Computed values

In substituting for Ca (site 1 of 2) in NaCa2AgBr6 (space group R3) (1 in 6) was studied in GAM (remark: doubtful: it includes the strain energy of another functional's geometry), where its substitution energy equals 3.94 eV.
Within r2SCAN+D3(BJ), the Cd_Tl defect in monoclinic Na2TlInS4 (space group P2/m, #10) (1-in-4 replacement) is found to have a substitution energy of -0.03 eV.
Within rev-vdW-DF2, the Mo_Pt defect in A15 Nb3Pt (1-in-8 replacement) (remark: doubtful: it includes the strain energy of another functional's geometry) is found to have a substitution energy of 1.21 eV.
Within hybrid DFT (HSE06), the Si_Al defect (site 2 of 2) in rhombohedral InAlSb2 (space group R3m, #160) (1-in-8 replacement) is found to have a substitution energy of 1.77 eV.